α-Al2O3 in R-3c, As on O's site, charge -1, atom: Al with 5 O at 1.79 to 2.21 Å and 1 As at 2.13 Å, 2.1 Å from the defect | r2SCAN ΔSCF (remark: such values missed their lab check, which had only other elements) | Al 2p XPS chemical shift relative to the defect-free host: -1.52 eV | Al 2p BE shift due to initial-state effects, relative to the perfect lattice: -1.12 eV | final-state contribution to the Al 2p core-level shift relative to the perfect crystal: -0.40 eV
wurtzite AlN in P63mc, vanadium (V, which isn't a vacancy) on Al's site, charge +2, atom: Al with 4 N at 1.87 to 1.98 Å, 3.1 Å from the defect | r2SCAN ΔSCF (remark: such values missed their lab check, which had only other elements) | Al 2p XPS chemical shift relative to the defect-free host: 1.14 eV | Al 2p BE shift due to initial-state effects, relative to the perfect lattice: 1.19 eV | final-state contribution to the Al 2p core-level shift relative to the perfect crystal: -0.05 eV